Relaxed structures from a DFT study of these cases:
- an O dangling bond (backed by one Si) with added F near the interface of SiO2 on Si0.75Ge0.25(001) strained to Si
- an O dangling bond (backed by one Si) near the interface of SiO2 on Si0.75Ge0.25(001) strained to Si

They can include metastable forms and reference structures, such as a clean host or a free molecule. Learned potentials proposed many of the starting structures, and made any amorphous part.

A periodic cell (FGe20H5O69Si113, charge -2), relaxed in r2SCAN:
208
Lattice="10.8886 0 0 0 10.8886 0 0.5327 0.1803 30.2467" pbc="T T T"
O 2.839 8.198 0.169
O 8.34 2.719 0.267
Si 4.44 4.11 0.595
Si 1.682 7.095 0.584
Si 3.962 9.322 0.625
Si 1.304 1.286 0.694
Si 7.478 7.387 0.747
Si 9.174 9.12 0.722
Si 7.266 1.57 0.771
Si 9.455 3.788 0.849
Si 2.843 5.406 1.827
Si 5.603 8.202 1.941
Si 2.843 0.045 1.965
Si 8.329 5.533 1.974
Si 0.115 8.202 1.955
Si 5.694 2.776 2.052
Si 8.312 10.849 2.095
Si 0.058 2.598 2.178
Si 4.227 1.408 3.324
Si 1.518 4.068 3.306
Si 4.218 6.771 3.253
Si 1.483 9.555 3.337
Si 7.005 4.156 3.402
Si 9.713 6.814 3.375
Si 6.869 9.551 3.408
Si 9.624 1.277 3.526
Si 2.879 8.169 4.649
Si 2.883 2.76 4.712
Si 8.307 8.187 4.717
Si 8.316 2.756 4.784
Ge 0.151 5.408 4.753
Ge 5.537 5.446 4.75
Ge 0.133 10.815 4.844
Ge 5.517 10.91 4.788
Ge 1.54 6.834 6.131
Si 4.158 9.499 6.141
Ge 1.522 1.395 6.155
Ge 6.933 1.411 6.183
Si 4.191 4.078 6.163
Si 9.668 4.061 6.182
Ge 6.948 6.84 6.152
Si 9.615 9.477 6.2
Si 2.867 5.444 7.549
Si 8.303 5.427 7.529
Si 11.004 8.148 7.54
Si 5.542 8.191 7.536
Si 2.842 10.869 7.537
Si 11.014 2.724 7.565
Si 5.544 2.754 7.56
Si 8.291 10.885 7.556
Si 4.177 1.377 8.882
Si 9.633 1.37 8.93
Si 1.508 4.069 8.907
Si 6.943 4.083 8.912
Si 4.2 6.828 8.922
Si 9.647 6.788 8.894
Si 1.473 9.512 8.9
Si 6.91 9.533 8.906
Si 8.286 8.157 10.235
Si 2.87 2.733 10.286
Si 8.288 2.742 10.309
Ge 5.563 5.435 10.31
Ge 10.993 5.398 10.291
Si 2.84 8.194 10.291
Ge 5.511 10.904 10.283
Ge 10.985 10.855 10.312
Ge 1.516 1.37 11.703
Ge 6.872 1.412 11.719
Si 4.203 4.061 11.715
Si 9.64 4.06 11.727
Ge 1.499 6.79 11.697
Ge 6.965 6.831 11.72
Si 9.579 9.47 11.666
Si 4.151 9.562 11.702
Si 10.916 8.101 13.034
Si 5.54 8.234 13.023
Si 8.193 10.814 13.006
Si 11.01 2.708 13.078
Si 2.89 5.421 13.092
Si 8.318 5.427 13.125
Si 5.518 2.774 13.187
Si 2.841 10.899 13.157
Si 9.563 1.278 14.277
Si 1.399 9.43 14.343
Si 1.526 4.049 14.436
Si 4.254 6.875 14.39
Si 6.957 4.127 14.532
Si 9.622 6.804 14.532
Si 6.856 9.525 14.467
Si 4.163 1.41 14.591
Si 10.868 10.755 15.615
Si 8.349 2.647 15.745
Si 2.791 8.15 15.711
Ge 11.062 5.406 15.845
Si 8.243 8.218 15.847
Ge 5.753 5.733 15.866
Si 2.987 2.955 15.977
Ge 5.55 10.91 15.952
O 1.028 0.956 16.242
Si 10.054 3.619 17.025
Si 4.18 4.59 17.099
Si 1.792 6.578 17.142
Si 3.937 9.582 17.134
Si 9.398 9.763 17.146
Si 7.259 1.172 17.219
Si 0.773 1.988 17.487
O 2.291 2.596 17.467
Ge 6.915 7.158 17.547
O 3.009 5.609 17.629
O 8.329 10.902 17.668
H 2.974 10.517 17.78
O 5.011 3.961 18.327
H 9.571 4.006 18.356
O 1.08 7.267 18.412
O 9.945 8.948 18.443
O 6.771 2.01 18.52
O 11.096 1.089 18.69
Si 5.283 8.511 18.688
Si 6.252 3.402 19.197
O 7.493 4.465 19.218
O 9.591 6.401 19.165
Si 10.622 7.669 19.21
Si 8.021 6.002 19.429
O 5.903 9.81 19.477
O 4.691 7.47 19.78
Si 10.93 1.279 20.332
O 0.636 2.747 20.544
O 9.333 1.16 20.725
O 5.691 3.143 20.655
O 11.027 8.151 20.678
O 0.726 10.78 20.868
O 7.814 6.349 20.997
Si 5.637 10.325 21.017
O 4.739 0.758 21.079
O 1.954 4.896 21.059
Si 4.428 7.569 21.426
Si 4.652 2.298 21.6
O 3.153 2.728 21.556
Si 11.017 9.48 21.622
O 7.091 10.715 21.586
Si 1.6 3.329 21.835
O 2.967 7.128 21.786
O 4.857 9.129 21.775
Si 8.619 0.231 21.856
O 9.448 9.742 21.958
O 5.569 6.684 22.168
Si 7.038 6.132 22.424
Si 2.179 5.661 22.514
F 1.119 1.926 22.685
O 7.057 4.568 22.871
O 0.903 9.202 22.995
O 5.354 2.475 23.064
O 1.326 4.272 23.158
O 8.674 1.02 23.258
O 3.627 5.254 23.279
O 1.37 6.67 23.606
O 7.733 6.999 23.611
Si 6.275 3.534 23.864
Si 0.761 8.027 24.104
O 10.076 7.826 24.441
Si 8.124 1.26 24.737
O 7.294 2.644 24.77
Si 3.99 5.167 24.801
O 5.431 4.418 24.92
Si 8.664 7.271 24.901
O 7.221 10.86 25.196
O 4.149 6.639 25.488
O 1.41 8.579 25.488
O 2.893 4.33 25.641
O 9.389 1.431 25.738
O 8.802 5.87 25.738
O 8.025 8.403 25.9
O 5.499 8.88 25.99
H 2.845 10.598 26.066
Si 6.951 9.584 26.157
O 0.828 2.705 26.344
Si 4.591 7.678 26.615
Si 2.177 9.414 26.615
Si 10.234 2.26 26.82
Si 2.097 3.597 26.788
O 9.428 3.632 27.196
Si 9.021 5.208 27.186
O 3.298 8.412 27.28
O 3.14 2.615 27.57
O 5.35 4.133 27.657
O 7.003 10.184 27.685
O 5.43 6.837 27.753
O 1.126 9.936 27.762
O 1.638 4.736 27.856
O 10.207 6.045 27.95
O 5.399 1.436 27.969
O 7.649 5.366 28.037
O 10.424 1.224 28.082
Si 4.592 2.816 28.22
Si 6.063 5.449 28.291
Si 6.193 0.234 28.712
Si 0.607 5.529 28.78
Si 11.076 10.786 28.753
O 9.951 9.792 29.407
O 1.411 6.741 29.506
O 5.142 10.202 29.547
H 7.721 7.318 29.565
O 7.234 0.949 29.723
O 4.454 3.108 29.825
O 10.94 4.501 29.899
O 5.806 5.367 29.915
H 2.369 2.45 29.996
O 1.021 0.345 30.075

A periodic cell (FGe20H5O69Si113, charge -1, net moment 1 μB), relaxed in r2SCAN:
208
Lattice="10.8886 0 0 0 10.8886 0 0.5327 0.1803 30.2467" pbc="T T T"
O 2.829 8.193 0.159
O 8.338 2.709 0.259
Si 4.417 4.107 0.614
Si 1.671 7.093 0.584
Si 3.951 9.316 0.624
Si 1.292 1.282 0.704
Si 9.159 9.107 0.73
Si 7.261 1.564 0.765
Si 9.453 3.781 0.84
Si 7.466 7.378 0.75
Si 2.829 5.408 1.836
Si 5.595 8.2 1.939
Si 2.837 0.038 1.964
Si 5.689 2.768 2.048
Si 8.327 5.525 1.967
Si 0.107 8.198 1.955
Si 8.305 10.845 2.092
Si 0.058 2.606 2.179
Si 4.224 1.401 3.322
Si 1.514 4.07 3.314
Si 4.214 6.77 3.253
Si 1.479 9.55 3.335
Si 7.005 4.149 3.395
Si 9.71 6.806 3.371
Si 6.864 9.548 3.405
Si 9.624 1.274 3.518
Si 2.879 8.167 4.648
Si 2.884 2.756 4.709
Ge 5.539 5.443 4.744
Si 8.306 8.184 4.71
Si 8.318 2.752 4.776
Ge 0.148 5.408 4.756
Ge 0.133 10.814 4.839
Ge 5.516 10.907 4.786
Ge 1.525 1.391 6.15
Ge 1.543 6.832 6.128
Ge 6.95 6.836 6.145
Si 4.16 9.496 6.137
Ge 6.936 1.407 6.175
Si 4.196 4.074 6.158
Si 9.668 4.056 6.177
Si 9.616 9.474 6.192
Si 2.872 5.442 7.542
Si 8.308 5.424 7.522
Si 11.009 8.148 7.533
Si 5.547 8.189 7.529
Si 2.849 10.867 7.532
Si 8.296 10.882 7.548
Si 11.018 2.721 7.558
Si 5.552 2.752 7.551
Si 4.188 1.375 8.874
Si 9.64 1.366 8.92
Si 1.515 4.065 8.897
Si 6.952 4.079 8.903
Si 4.206 6.825 8.914
Si 9.655 6.785 8.885
Si 1.48 9.51 8.891
Si 6.918 9.53 8.897
Si 8.296 8.156 10.224
Si 2.882 2.732 10.274
Si 8.299 2.74 10.299
Ge 5.573 5.432 10.297
Ge 11.003 5.397 10.279
Si 2.849 8.193 10.281
Ge 5.524 10.903 10.276
Ge 10.995 10.854 10.301
Ge 1.532 1.366 11.687
Ge 6.888 1.41 11.712
Si 4.216 4.061 11.701
Si 9.653 4.057 11.714
Ge 1.51 6.788 11.685
Ge 6.976 6.826 11.704
Si 9.593 9.467 11.652
Si 4.163 9.559 11.691
Si 10.93 8.1 13.021
Si 5.553 8.228 13.008
Si 8.218 10.814 12.996
Si 11.035 2.71 13.058
Si 2.908 5.424 13.077
Si 8.331 5.424 13.108
Si 2.855 10.897 13.143
Si 5.531 2.775 13.174
Si 9.601 1.279 14.26
Si 1.414 9.427 14.329
Si 1.549 4.051 14.419
Si 4.268 6.874 14.383
Si 6.873 9.52 14.443
Si 6.97 4.129 14.517
Si 9.636 6.797 14.514
Si 4.178 1.409 14.574
Si 10.888 10.744 15.605
Si 8.369 2.642 15.71
Si 2.805 8.151 15.706
Ge 11.083 5.407 15.826
Si 8.251 8.207 15.826
Ge 5.766 5.733 15.863
Ge 5.569 10.905 15.923
Si 3.015 2.964 15.959
O 1.053 0.892 16.312
Si 10.068 3.616 16.99
Si 4.202 4.589 17.1
Si 1.81 6.572 17.13
Si 3.949 9.597 17.115
Si 9.407 9.744 17.113
Si 7.289 1.157 17.167
Si 0.795 2.004 17.47
O 2.306 2.618 17.452
Ge 6.916 7.178 17.535
O 3.022 5.6 17.643
O 8.357 10.896 17.653
H 3 10.534 17.777
H 9.62 3.989 18.34
O 5.012 3.966 18.359
O 1.1 7.234 18.427
O 9.981 8.954 18.424
O 6.794 2.01 18.458
Si 5.298 8.546 18.669
O 11.162 1.218 18.775
Si 6.306 3.399 19.142
O 7.535 4.47 19.155
O 9.592 6.402 19.157
Si 10.629 7.662 19.183
Si 8.017 6.015 19.396
O 5.897 9.843 19.49
O 4.701 7.512 19.784
Si 10.888 1.246 20.379
O 5.84 3.101 20.632
O 9.285 1.143 20.709
O 11.021 8.124 20.67
O 0.612 2.619 20.911
O 0.668 10.761 20.938
O 4.647 0.797 21.049
O 7.784 6.331 20.975
Si 5.589 10.383 21.005
O 1.741 5.007 21.225
O 3.27 3.005 21.307
Si 4.472 7.626 21.414
Si 4.702 2.352 21.518
Si 10.929 9.434 21.622
O 7.011 10.819 21.622
Si 8.568 0.22 21.848
O 2.995 7.168 21.776
O 4.831 9.183 21.785
Si 1.754 3.209 21.938
O 9.344 9.69 21.882
O 5.564 6.721 22.187
Si 7.036 6.135 22.413
Si 2.25 5.853 22.566
O 7.016 4.574 22.868
F 1.813 1.941 22.971
O 5.276 2.515 23.029
O 0.792 9.182 23.012
O 1.272 4.31 23.076
O 8.735 0.962 23.268
O 3.604 5.262 23.3
O 7.748 6.988 23.597
O 1.407 6.716 23.682
Si 6.245 3.522 23.846
Si 0.72 8.06 24.172
O 10.066 7.759 24.512
Si 8.117 1.224 24.726
O 7.268 2.598 24.698
Si 3.97 5.139 24.84
O 5.4 4.381 24.923
Si 8.626 7.237 24.931
O 7.205 10.828 25.165
O 4.114 6.603 25.525
O 1.39 8.657 25.509
O 2.821 4.28 25.579
O 9.359 1.427 25.745
O 8.736 5.83 25.751
O 7.988 8.382 25.904
O 5.467 8.858 25.97
H 2.874 10.621 26.123
Si 6.916 9.571 26.152
O 0.788 2.701 26.35
Si 4.573 7.668 26.635
Si 2.181 9.447 26.661
Si 10.199 2.246 26.845
Si 2.067 3.585 26.793
O 9.388 3.614 27.21
Si 8.988 5.19 27.212
O 3.278 8.4 27.288
O 3.126 2.619 27.559
O 5.314 4.15 27.658
O 6.965 10.191 27.664
O 1.631 4.756 27.826
O 5.427 6.842 27.761
O 1.133 9.957 27.801
O 10.192 6.034 27.933
O 5.383 1.447 27.971
O 10.396 1.209 28.093
O 7.627 5.353 28.068
Si 4.572 2.823 28.231
Si 6.041 5.45 28.317
Si 6.173 0.239 28.713
Si 0.595 5.528 28.774
Si 11.049 10.781 28.788
O 9.928 9.768 29.405
O 1.398 6.736 29.501
O 5.123 10.201 29.538
H 7.712 7.319 29.565
O 7.229 0.944 29.71
O 4.425 3.116 29.829
O 10.93 4.479 29.871
O 5.777 5.37 29.931
H 2.35 2.412 29.968
O 0.963 0.347 30.119

A periodic cell (FGe20H5O69Si113), relaxed in HSE06:
208
Lattice="10.8886 0 0 0 10.8886 0 0.5327 0.1803 30.2467" pbc="T T T"
O 2.829 8.201 0.18
O 8.324 2.721 0.293
Si 4.419 4.126 0.632
Si 1.672 7.105 0.613
Si 3.95 9.322 0.647
Si 1.294 1.288 0.722
Si 7.254 1.571 0.794
Si 7.471 7.387 0.79
Si 9.163 9.117 0.764
Si 9.431 3.792 0.884
Si 2.833 5.422 1.855
Si 2.829 0.039 1.983
Si 8.317 5.534 2.009
Si 0.107 8.204 1.981
Si 5.593 8.209 1.96
Si 5.68 2.777 2.065
Si 8.302 10.854 2.113
Si 0.055 2.61 2.191
Si 4.215 1.408 3.332
Si 1.515 4.075 3.321
Si 4.213 6.781 3.27
Si 6.994 4.153 3.417
Si 9.709 6.815 3.393
Si 1.478 9.554 3.355
Si 6.863 9.554 3.42
Si 9.621 1.283 3.533
Si 2.881 2.764 4.716
Si 2.879 8.174 4.66
Si 8.305 8.193 4.72
Ge 5.512 0.028 4.792
Si 8.315 2.76 4.787
Ge 0.151 5.412 4.764
Ge 5.532 5.451 4.759
Ge 0.13 10.821 4.85
Ge 1.544 6.836 6.135
Si 4.16 9.503 6.143
Ge 1.525 1.399 6.155
Ge 6.935 1.413 6.181
Si 4.191 4.08 6.165
Si 9.668 4.062 6.181
Ge 6.95 6.843 6.151
Si 9.614 9.48 6.199
Si 2.872 5.447 7.546
Si 8.309 5.43 7.521
Si 5.546 8.198 7.529
Si 11.007 8.154 7.532
Si 2.849 10.874 7.532
Si 8.295 10.888 7.549
Si 11.016 2.728 7.558
Si 5.55 2.76 7.551
Si 4.187 1.382 8.868
Si 9.639 1.373 8.914
Si 1.515 4.07 8.892
Si 6.954 4.084 8.896
Si 4.206 6.834 8.908
Si 9.654 6.792 8.878
Si 1.481 9.514 8.883
Si 6.919 9.536 8.893
Si 8.296 8.162 10.212
Si 2.883 2.739 10.263
Si 8.299 2.746 10.287
Ge 5.575 5.439 10.283
Ge 11.004 5.404 10.267
Si 2.85 8.201 10.27
Ge 5.526 10.911 10.266
Ge 10.996 10.859 10.288
Si 9.595 9.472 11.636
Ge 1.534 1.369 11.671
Ge 6.891 1.416 11.7
Si 4.218 4.067 11.683
Si 9.653 4.063 11.696
Ge 1.513 6.793 11.67
Ge 6.976 6.832 11.689
Si 4.162 9.568 11.675
Si 11.035 2.716 13.033
Si 10.933 8.107 13
Si 5.551 8.236 12.984
Si 8.224 10.817 12.977
Si 2.913 5.429 13.057
Si 8.332 5.429 13.084
Si 2.856 10.902 13.126
Si 5.529 2.782 13.152
Si 9.608 1.285 14.235
Si 1.418 9.432 14.308
Si 1.55 4.053 14.386
Si 4.265 6.886 14.357
Si 6.873 9.524 14.414
Si 4.177 1.417 14.549
Si 6.97 4.133 14.486
Si 9.637 6.802 14.482
Si 10.889 10.748 15.574
Si 8.367 2.645 15.672
Si 2.806 8.156 15.687
Ge 11.087 5.411 15.784
Ge 5.767 5.741 15.826
Si 8.253 8.21 15.789
Si 3.01 2.971 15.926
Ge 5.574 10.913 15.889
O 1.055 0.872 16.312
Si 10.064 3.621 16.943
Si 7.296 1.161 17.129
Si 4.198 4.599 17.056
Si 1.809 6.569 17.097
Si 3.958 9.607 17.084
Si 9.402 9.747 17.069
Si 0.794 2.015 17.426
O 2.3 2.629 17.423
Ge 6.928 7.173 17.495
O 3.018 5.599 17.625
O 8.364 10.904 17.623
H 3.026 10.532 17.784
O 5.012 3.976 18.32
H 9.623 3.998 18.297
O 6.801 2.018 18.425
O 1.09 7.205 18.409
O 9.983 8.953 18.383
Si 5.331 8.56 18.61
O 11.186 1.261 18.767
Si 6.307 3.407 19.087
O 7.533 4.474 19.145
Si 10.621 7.667 19.14
O 9.583 6.411 19.172
Si 8.005 6.022 19.377
O 5.931 9.845 19.458
O 4.745 7.533 19.754
Si 10.904 1.231 20.347
O 5.815 3.113 20.581
O 11.033 8.134 20.63
O 9.322 1.178 20.726
O 0.658 2.586 20.934
O 0.689 10.764 20.929
O 4.653 0.783 21.014
O 7.761 6.322 20.966
Si 5.637 10.397 20.956
O 3.246 2.933 21.263
Si 4.563 7.663 21.363
Si 4.726 2.332 21.466
Si 10.928 9.431 21.585
O 7.037 10.876 21.577
O 1.57 4.956 21.707
O 3.044 7.239 21.714
Si 8.591 0.242 21.843
Si 1.785 3.355 21.764
O 4.916 9.194 21.774
O 9.352 9.706 21.843
O 5.542 6.686 22.181
Si 7.032 6.117 22.406
Si 2.347 6.08 22.595
O 6.99 4.56 22.861
O 5.235 2.525 22.984
O 0.786 9.164 22.979
O 8.747 0.946 23.276
F 1.685 1.573 23.443
O 1.559 2.985 23.385
O 3.496 5.26 23.363
O 7.726 6.964 23.599
O 1.359 6.722 23.683
Si 6.216 3.504 23.827
Si 0.669 8.093 24.18
O 10.026 7.771 24.482
Si 8.118 1.222 24.731
O 7.232 2.57 24.657
O 5.347 4.345 24.895
Si 3.949 5.144 24.901
Si 8.596 7.235 24.938
O 7.22 10.827 25.18
O 4.152 6.627 25.499
O 1.36 8.681 25.492
O 9.36 1.475 25.727
O 2.784 4.348 25.656
O 8.751 5.838 25.755
O 7.964 8.383 25.898
O 5.458 8.88 25.996
H 2.853 10.622 26.12
Si 6.911 9.583 26.179
O 0.784 2.721 26.397
Si 4.569 7.682 26.647
Si 2.155 9.455 26.666
Si 10.186 2.26 26.866
Si 2.058 3.597 26.864
O 9.372 3.626 27.217
Si 8.992 5.206 27.227
O 3.244 8.387 27.259
O 3.147 2.628 27.564
O 5.333 4.154 27.662
O 6.962 10.206 27.68
O 5.403 6.839 27.763
O 1.101 9.959 27.789
O 1.628 4.743 27.91
O 10.208 6.038 27.928
O 5.388 1.456 27.998
O 10.363 1.195 28.082
O 7.624 5.393 28.059
Si 4.588 2.835 28.252
Si 6.041 5.46 28.332
Si 6.173 0.247 28.745
Si 0.581 5.544 28.823
Si 11.036 10.785 28.798
O 9.934 9.773 29.435
O 1.388 6.751 29.533
H 7.729 7.318 29.605
O 5.127 10.204 29.559
O 7.228 0.952 29.735
O 4.423 3.147 29.836
O 10.882 4.517 29.909
O 5.783 5.379 29.938
H 2.384 2.424 30.013
O 0.978 0.378 30.092

A periodic cell (FGe20H5O69Si113, charge -1, net moment 1 μB), relaxed in HSE06:
208
Lattice="10.8886 0 0 0 10.8886 0 0.5327 0.1803 30.2467" pbc="T T T"
O 2.835 8.19 0.185
O 8.329 2.716 0.294
Si 4.428 4.117 0.625
Si 1.677 7.091 0.604
Si 3.957 9.313 0.643
Si 1.299 1.277 0.711
Si 7.259 1.565 0.79
Si 7.479 7.383 0.783
Si 9.174 9.114 0.753
Si 9.441 3.785 0.874
Si 2.838 5.411 1.85
Si 2.833 0.032 1.979
Si 8.324 5.528 2.002
Si 0.113 8.195 1.974
Si 5.599 8.2 1.957
Si 5.686 2.771 2.064
Si 8.308 10.847 2.109
Si 0.058 2.596 2.185
Si 4.219 1.402 3.329
Si 1.517 4.065 3.316
Si 4.216 6.772 3.267
Si 7 4.149 3.414
Si 9.712 6.809 3.389
Si 1.482 9.546 3.351
Si 6.867 9.548 3.416
Si 9.624 1.276 3.532
Si 2.883 2.757 4.715
Si 2.881 8.168 4.658
Si 8.308 8.187 4.719
Si 8.318 2.754 4.786
Ge 0.154 5.404 4.76
Ge 5.536 5.444 4.757
Ge 0.133 10.813 4.848
Ge 5.515 10.909 4.79
Ge 1.544 6.83 6.133
Si 4.161 9.498 6.142
Ge 1.525 1.394 6.155
Ge 6.935 1.408 6.18
Si 4.191 4.074 6.165
Si 9.669 4.058 6.181
Ge 6.951 6.839 6.152
Si 9.614 9.475 6.2
Si 2.871 5.442 7.547
Si 8.309 5.425 7.523
Si 11.007 8.148 7.533
Si 5.546 8.193 7.531
Si 2.849 10.868 7.533
Si 11.016 2.723 7.561
Si 5.549 2.754 7.553
Si 8.295 10.883 7.55
Si 4.185 1.378 8.871
Si 9.637 1.369 8.917
Si 1.513 4.067 8.896
Si 6.951 4.08 8.899
Si 4.204 6.83 8.911
Si 9.652 6.788 8.882
Si 1.479 9.51 8.885
Si 6.917 9.533 8.896
Si 8.293 8.158 10.216
Si 2.88 2.735 10.268
Si 8.296 2.742 10.291
Ge 5.572 5.435 10.288
Ge 11.001 5.401 10.274
Si 2.847 8.197 10.274
Ge 5.523 10.908 10.272
Ge 10.993 10.855 10.292
Si 9.59 9.469 11.641
Ge 1.529 1.367 11.677
Ge 6.886 1.416 11.707
Si 4.214 4.064 11.689
Si 9.648 4.06 11.703
Ge 1.509 6.793 11.678
Ge 6.972 6.83 11.696
Si 4.157 9.564 11.681
Si 11.027 2.712 13.041
Si 10.927 8.107 13.009
Si 5.545 8.232 12.993
Si 8.217 10.815 12.983
Si 2.906 5.425 13.064
Si 8.326 5.426 13.094
Si 2.851 10.899 13.133
Si 5.526 2.782 13.163
Si 9.597 1.282 14.244
Si 1.41 9.434 14.318
Si 1.542 4.051 14.395
Si 4.26 6.879 14.365
Si 6.866 9.523 14.422
Si 6.964 4.136 14.502
Si 9.631 6.802 14.491
Si 4.17 1.416 14.557
Si 10.882 10.754 15.59
Si 8.363 2.645 15.686
Si 2.798 8.151 15.689
Ge 11.077 5.406 15.796
Ge 5.76 5.745 15.845
Si 8.246 8.21 15.796
Si 3 2.967 15.937
Ge 5.565 10.911 15.898
O 1.042 0.894 16.306
Si 10.061 3.617 16.962
Si 7.283 1.164 17.146
Si 4.19 4.593 17.073
Si 1.799 6.569 17.107
Si 3.945 9.602 17.088
Si 9.396 9.747 17.082
O 2.296 2.623 17.425
Si 0.788 2.009 17.46
Ge 6.92 7.186 17.512
O 3.013 5.603 17.617
O 8.348 10.898 17.62
H 3.001 10.536 17.756
O 5.007 3.964 18.32
H 9.597 4.009 18.301
O 6.789 2.022 18.432
O 1.079 7.221 18.402
O 9.967 8.94 18.381
Si 5.317 8.579 18.633
O 11.157 1.237 18.766
Si 6.288 3.402 19.122
O 7.514 4.476 19.14
O 9.573 6.4 19.14
Si 10.609 7.657 19.152
Si 8.002 6.014 19.384
O 5.876 9.889 19.455
O 4.763 7.532 19.76
Si 10.911 1.248 20.376
O 5.807 3.115 20.605
O 10.995 8.118 20.638
O 9.308 1.157 20.716
O 0.656 2.596 20.912
O 0.662 10.733 20.894
O 4.63 0.826 21.036
O 7.77 6.331 20.962
Si 5.59 10.432 20.97
O 3.268 3.09 21.37
Si 4.541 7.663 21.376
Si 4.673 2.382 21.517
O 1.609 4.894 21.614
Si 10.912 9.427 21.59
O 7.019 10.853 21.569
O 3.043 7.2 21.696
Si 8.572 0.235 21.834
O 4.866 9.211 21.759
O 9.336 9.699 21.867
Si 1.724 3.165 22.044
O 5.572 6.736 22.194
Si 7.047 6.138 22.411
Si 2.329 5.98 22.531
F 1.964 1.712 22.835
O 7.009 4.585 22.866
O 5.302 2.51 23.01
O 0.778 9.147 22.975
O 8.714 0.949 23.267
O 3.539 5.271 23.349
O 1.008 3.713 23.444
O 1.396 6.698 23.65
O 7.765 6.985 23.592
Si 6.246 3.521 23.836
Si 0.715 8.051 24.154
O 10.077 7.741 24.524
Si 8.122 1.238 24.726
O 7.273 2.609 24.693
O 5.384 4.373 24.905
Si 3.969 5.149 24.873
Si 8.628 7.239 24.935
O 7.213 10.852 25.197
O 4.157 6.623 25.513
O 1.414 8.652 25.469
O 9.375 1.451 25.724
O 2.844 4.325 25.664
O 8.731 5.845 25.769
O 7.994 8.401 25.887
O 5.481 8.873 26.001
H 2.867 10.623 26.119
Si 6.929 9.588 26.17
O 0.809 2.695 26.392
Si 4.585 7.676 26.645
Si 2.176 9.441 26.643
Si 10.206 2.249 26.842
Si 2.077 3.585 26.838
O 9.396 3.617 27.209
Si 8.997 5.192 27.219
O 3.272 8.396 27.273
O 3.146 2.617 27.584
O 5.343 4.141 27.673
O 6.977 10.193 27.686
O 5.424 6.834 27.769
O 1.108 9.937 27.77
O 1.63 4.73 27.89
O 10.207 6.028 27.937
O 5.395 1.445 28.002
O 10.378 1.19 28.076
O 7.638 5.363 28.079
Si 4.591 2.824 28.25
Si 6.053 5.45 28.328
Si 6.183 0.236 28.738
Si 0.591 5.527 28.806
Si 11.054 10.776 28.773
O 9.951 9.771 29.431
O 1.398 6.733 29.528
H 7.732 7.311 29.6
O 5.138 10.197 29.564
O 7.232 0.941 29.74
O 4.437 3.13 29.842
O 10.903 4.506 29.91
O 5.788 5.374 29.94
H 2.393 2.43 30.021
O 1.003 0.363 30.072
